First-principles data

GaN, strained +1.5% in shear between [1-100] and [0001]; HSE06@PBE; calculated bandgap energy: 3.2 eV; vs experiment: unstrained GaN (wurtzite, P63mc): band gap 3.44 eV (300 K)
Al3BN6Sc2 [P3m1]; HSE06; calculated bandgap energy: 3.4 eV
Hf3O8Ti [P4/mmm]; PBEsol0; calculated bandgap energy: 3.6 eV
BaClF [F-43m]; PBE+D3; calculated bandgap energy: 5.8 eV